The band of the C-C stretch of CH bonded to two C and Ru (the lower in wavenumber of 2 such; one mode per cell) at the reacting site before the step O-Ru(C5H5)* + H2O + H2O → O-Ru(OH)* + CpH + H2O (earlier: RuCp2 binds at O-H and loses Cp as CpH) on α-cristobalite SiO2(101) surface with 4.9 single silanol groups per nm² (lateral cell size 1.6 nm²) was studied in r²SCAN+rVV10 (remark: such values missed their lab check in r2SCAN+rVV10), where its harmonic frequency equals 1119 cm^-1 and its harmonic frequency ω of the deuterated analog (D for H) equals 1061 cm^-1.